Calculated properties

| Crystal | Symmetry | System | Functional | Remark | Photon energy at which the absorption coefficient reaches 1 μm⁻¹ [eV] |
|---|---|---|---|---|---|
| spinel ZnIn2O4 | Fd-3m | - | r2SCAN with independent particles and HSE06's gap, where absorption reaches 1 per μm | 0.48 eV above the gap | 3.46 |
| double perovskite strontium yttrium niobate | - | gap: HSE06, wavelength: 589, thickness: 500 | r2SCAN with independent particles and HSE06's gap, where absorption reaches 1 per μm | by direct transitions alone, 0.20 eV above the indirect gap | 5.12 |
| Sr₃Ga₄O₉ | P-1, No. 2 | gap: HSE06, wavelength: 589, thickness: 500 | r2SCAN with independent particles and HSE06's gap, where absorption reaches 1 per μm | by direct transitions alone, 0.17 eV above the indirect gap | 4.93 |
| InAlSeS₂ | P6₁, No. 169 | - | r2SCAN+rVV10 with independent particles and HSE06's gap, where absorption reaches 1 per μm | by direct transitions alone, 0.24 eV above the indirect gap | 3.15 |
| Cs3Mo2Br9 | P63/mmc | - | r2SCAN+U+rVV10 with independent particles and r2SCAN+U+rVV10's gap, where absorption reaches 1 per μm | - | 3.31 |
| Sc₂WO₆ | P4₂/mnm, No. 136 | - | r2SCAN with independent particles and HSE06's gap, where absorption reaches 1 per μm | 0.46 eV above the gap | 4.41 |
| BiTaO4 | Pnna | - | r2SCAN with independent particles and HSE06's gap, where absorption reaches 1 per μm | 0.31 eV above the gap | 4.77 |
| brownmillerite Sr₂ScGaO₅ | - | - | an independent-particle absorption spectrum (r2SCAN, shifted to HSE06's gap) | 0.62 eV above the gap | 5.13 |
| Ge₄TeS₃ | P-1, No. 2 | gap: HSE06, wavelength: 589, thickness: 500 | r2SCAN+rVV10 with independent particles and HSE06's gap, where absorption reaches 1 per μm | by direct transitions alone, 0.13 eV above the indirect gap | 1.49 |
| CuZnW₂O₈ | P1, No. 1 | - | r2SCAN+U with independent particles and r2SCAN+U's gap, where absorption reaches 1 per μm | by direct transitions alone, 0.12 eV above the indirect gap | 1.32 |
| SnVO₄ | Cmmm, No. 65 | - | r2SCAN+U with independent particles and r2SCAN+U's gap, where absorption reaches 1 per μm | by direct transitions alone, 0.14 eV above the indirect gap | 1.29 |
| CsTaSBr₄ | C2, No. 5 | - | r2SCAN with independent particles and HSE06's gap, where absorption reaches 1 per μm | by direct transitions alone, 0.23 eV above the indirect gap | 3.46 |
| Sr(IO₃)₂·H₂O | P2₁/c, No. 14 | gap: HSE06, wavelength: 589, thickness: 500 | r2SCAN with independent particles and HSE06's gap, where absorption reaches 1 per μm | by direct transitions alone, 0.04 eV above the indirect gap | 5.51 |
| 8H-carborundum | P6₃mc, No. 186 | - | r2SCAN+rVV10 with independent particles and HSE06's gap, where absorption reaches 1 per μm | by direct transitions alone, 1.71 eV above the indirect gap | 4.36 |
| Cu₁₁V₆O₂₆ | P-1, No. 2 | gap: HSE06, wavelength: 589, thickness: 500 | r2SCAN+U with independent particles and HSE06's gap, where absorption reaches 1 per μm | by direct transitions alone, 0.03 eV above the indirect gap | 3.28 |
| Sr₂Cu₂CoO₂Se₂ | I4/mmm, No. 139 | gap: HSE06, wavelength: 193, thickness: 500 | r2SCAN+rVV10 with independent particles and HSE06's gap, where absorption reaches 1 per μm | - | 2.41 |